DFT results

Crystal; System; Method; Remark; log10 of the reaction rate per free site in s⁻¹ from the gas phase at 1 Torr and 25 °C; log10 of the reaction rate per free site in s⁻¹ from the gas phase at 1 Torr and 250 °C; log10 of the reaction rate per free site in s⁻¹ from the gas phase at 1 Torr and 600 °C; Decadic logarithm of the barrier-crossing rate constant in s⁻¹ from the adsorbed state at 25 °C; Decadic logarithm of the barrier-crossing rate constant in s⁻¹ from the adsorbed state at 250 °C; Decadic logarithm of the barrier-crossing rate constant in s⁻¹ from the adsorbed state at 600 °C
Si(100)-(2×1):H with one H per dimer atom; etch step (*Si)2(*SiH)SiBr + HF(g) → (*Si)2SiBrF + *SiH2 (HF breaking the Si-Si dimer bond), 1.18 nm² surface cell; transition-state theory on HSE06-D3(BJ)//r²SCAN+rVV10; r2SCAN+rVV10 missed its lab check on barriers; -21.8; -11.1; -5.3; -16.7; -4.2; 2.4